Computed values

Within hybrid DFT (HSE06), Mn_Si in diamond cubic Si (Fd-3m) (charge -1, spin 2, about Cs symmetry, nucleus: Si with 4 Si at 2.33 to 2.36 Å, 3.94 Å from the atom with the most spin) (remark: may be spin-contaminated; the isotropic part lacks core polarization) is found to have a ²⁹Si HFC Axx (principal value of smallest magnitude) of -5.27 MHz, a ²⁹Si A-tensor principal component of second-largest magnitude of -5.30 MHz and a largest-magnitude principal value of the ²⁹Si hyperfine tensor of -7.07 MHz.